First-principles data

| Compound | Space group | Functional | Remark | Formation energy referenced to the P4/mmm phases of Ca₂IrInN and Ca₂IrGaN [meV atom⁻¹] |
|---|---|---|---|---|
| tetragonal Ca₄GaInIr₂N₂ | I4/mmm | HSE | doubtful: the cell and its end members may not have kept one structure | 2.299 |